hydroxylated monoclinic HfO$_{2}$(001) surface (7.6 bridging OH/nm²), Cl atom (bonded to Si, and to Hf of the surface; accepting an H bond from O; one of 2 alike) of intact adsorbed SiCl4, adsorption density 0.95 nm⁻²
functional: r2SCAN+rVV10
bond length Cl-Si: 2.35 Å
bond length Cl-Hf (to the surface): 2.83 Å
hydrogen-bond length from H to its acceptor (accepted from O): 2.46 Å
height above the adsorbate-free surface's top heavy atom: 1.3 Å